Formula	System	Theory	Remark	NQCC C_Q for Ga-71 [MHz]
amorphous InGaZnO4 with a low mass density of 5.24 g cm⁻³	Ga atom (bonded to 4 O at 1.81 to 1.90 Å), defect-free, quenched sample 5	r2SCAN with semicore states	such values missed their lab check; a learned potential made the glass	-23.6